Q: What does r2SCAN + Boltzmann transport with a constant mean free path give for As$_{2}$CaPd$_{2}$ (space group I4/mmm) (r²SCAN geometry) (remark: not checked against measurements)?
A: The transverse orbital magnetoresistance Δρ/ρ (averaged over three axes, with field times mean free path at 100 T nm) is 0.49 %, the transverse orbital magnetoresistance Δρ/ρ (averaged over three axes, with field times mean free path at 1000 T nm) is 19 %, the longitudinal orbital magnetoresistance Δρ/ρ (averaged over three axes, with field times mean free path at 100 T nm) is 0.21 % and the longitudinal orbital magnetoresistance Δρ/ρ (averaged over three axes, with field times mean free path at 1000 T nm) is 9.4 %.